compound; space group; system; method; remark; substitutional energy [eV]
RuLaBa2O6; R-3; vanadium-on-ruthenium substitution, 1 in 4; r2SCAN; not the ground state; -4.40
θ-tantalum mononitride; -; point defect Ba_Ta, 1 in 18; AM05; doubtful: it includes the strain energy of another functional's geometry; 7.86
In3S4; I41/amd; point defect Zn_In (6-fold site), 1 in 12; PBEsol+D3(BJ); doubtful: it includes the strain energy of another functional's geometry; -0.54
CoIrZrMg; F-43m; point defect Pt_Co, 1 in 8; LDA; doubtful: it includes the strain energy of another functional's geometry; -0.89
Zn4ZrHf; F-43m; point defect Y_Hf, 1 in 4; PBEsol; -; -0.06
Mn2FeTaO6; R3; Cr substituting for Mn (site 1 of 2), 1 in 8; r2SCAN; -; -0.22
W2NbTa; F-43m; point defect Zr_Nb, 1 in 8; BLYP; doubtful: it includes the strain energy of another functional's geometry; 0.50
Zn5AgPd4; P4/mmm; point defect Mg_Ag, 1 in 4; r2SCAN; doubtful: it includes the strain energy of another functional's geometry; -0.09
Na4KI5; Immm; point defect Ca_K, 1 in 5; r2SCAN; doubtful; 1.66
Ni2La2GeAs; P-6m2; point defect Ca_La, 1 in 8; r2SCAN; -; 0.80
Zr2Pd2InSb; I-42d; Ir substituting for Pd, 1 in 8; PET-OMat-S (machine-learned potential); -; -0.26
Al6C3N2; R-3m; Ga substituting for Al (next to 3 C), 1 in 24; LDA; doubtful: it includes the strain energy of another functional's geometry; 1.35